Simulation summary

crystal	symmetry	method	average DOS within approximately ±0.4 eV of the Fermi level [states/eV per atom]
Y6As2Sb3Bi	C2/m	OFR2	0.132